Simulation summary

Crystal	Space group	System	Method	Result
NiPtCo6	P-6m2, hexagonal	-	PET-OMat-S (machine-learned potential)	ΔE_f -0.04 eV atom⁻¹
BiZrCaKO6	F-43m, cubic	in the unit cell of KCaZrNbO6	r2SCAN	theoretical E_gap 2.92 eV